DFT results

Q: What does HISS give for the dimagnesium carbide (110) surface [Fm-3m] (11.5 Å thick film)?
A: The IP is 4.40 eV.

Q: What does r²SCAN+SOC give for the CuBSSe (010) surface [Cc] (3.6 Å thick film)?
A: The IP is 5.69 eV.

Q: What does GGA-PBEsol give for the (001) surface of AuAlS2 [C2/c] (11.7 Å film)?
A: The IP is 5.61 eV.

Q: What does r²SCAN give for the Ag$_{2}$SnTe$_{3}$ (010) surface [Fdd2] (20.3 Å thick film)?
A: The IP is 5.07 eV.

Task: estimate the GGA-PBEsol result for the ordered Hg$_{0.6}$Zn$_{0.4}$Te (100) surface [C2] (10.0 Å thick film).
Answer: IP 5.26 eV

Task: estimate the GGA-PBEsol result for the ordered Ga$_{0.2}$Al$_{0.8}$As$_{0.4}$Sb$_{0.6}$ (010) surface [Cm] (4.2 Å thick film).
Answer: IP 5.28 eV

Q: What does HSE give for the SnN$_{2}$ (001) surface [Pa-3] (12.7 Å thick film)?
A: The IP is 4.50 eV.

Task: estimate the LDA result for the monoclinic zinc molybdate (110) surface (10.8 Å thick film).
Answer: IP 8.39 eV

Task: estimate the HSE12 result for the samarium oxyfluoride (001) surface [Pnma] (3.4 Å thick film).
Answer: IP 7.70 eV

Task: estimate the GGA-PBEsol result for the (001) surface of Pb3SeTe2 [Immm] (13.4 Å film).
Answer: IP 4.59 eV

Q: What does optB88-vdW give for a (001)-cut slab of CsAgCl$_{2}$ (around 11 Å in thickness)?
A: The IP is 5.69 eV.

Task: estimate the r²SCAN result for the ordered Ga$_{0.8}$Al$_{0.2}$P$_{0.2}$Sb$_{0.8}$ (11-20) surface [R3m] (4.2 Å thick film).
Answer: IP 5.25 eV